Simulation summary

Calculations on cubic Ca$_3$PbSe$_3$S [Pm$\bar{3}$m, no. 221] with r²SCAN+rVV10 yield an enthalpy of formation of -1.92 eV atom⁻¹.
With r²SCAN, we obtain for tetragonal La$_2$Zn$_4$ThO$_4$S$_5$ [I$\bar{4}$m2, no. 119] an enthalpy of formation of -2.28 eV atom⁻¹.